Calculated properties

We ran rev-vdW-DF2 on TiSCl in P-3m1, no. 164 and found that its V/N is 19.8 Å³/atom.

We ran r2SCAN+rVV10 on BaRuCl6 in R-3m, no. 166 and found that its magnetization M is 0.00 Bohr magnetons per atom.

We ran r2SCAN+U on MnPdAc2O6 in R-3, no. 148 and found that its largest site-resolved magnetic moment is 3.72 Bohr magnetons and its magnetisation μ0M is 0.00 T.

When Zr5Sn2Te2S10 in Cm, no. 8 is calculated with r2SCAN+rVV10, the formation enthalpy is -1.41 eV per atom.